First-principles data

Within r2SCAN, diamond:Te (Fd-3m host, 3.12% Te occupancy of the C sites, 5.5×10²¹ dopants per cm³) (neutral dopants in a periodic supercell, lattice constants fixed at the undoped r2SCAN values, 3m site symmetry, without SOC) (remark: not checked against measurements; another form is close in energy, and other methods may prefer it; its carriers are neither clearly free nor bound) is found to have a shift on doping of the lowest level into which the valence band edge splits of 0.082 eV, a spectral weight of the lowest level into which the valence band edge splits of 55 %, a shift on doping of the second-lowest level into which the valence band edge splits of 0.185 eV and a spectral weight of the second-lowest level into which the valence band edge splits of 28 %.
Within r2SCAN, P6_3mc ZnO with a substitutional Bi_Zn concentration of 5.9×10²⁰ cm⁻³ (1.39% of Zn sites) (periodic neutral impurities, r2SCAN lattice of the undoped host, spin-orbit coupling neglected) (remark: not checked against measurements) is found to have a shift on doping of the lowest level into which the valence band edge splits of -0.256 eV, a spectral weight of the lowest level into which the valence band edge splits of 12 %, a shift on doping of the second-lowest level into which the valence band edge splits of 0.028 eV and a spectral weight of the second-lowest level into which the valence band edge splits of 84 %.